Simulation summary

According to r2SCAN+rVV10, orthorhombic RbLaHgS3 (space group Cmcm) has an occupied Hg 5d band centre relative to the VBM of -6.31 eV, a number of 3p electrons per sulfur atom in filled states of 4.9 and an occupied S 3p band centre relative to the VBM of -1.37 eV.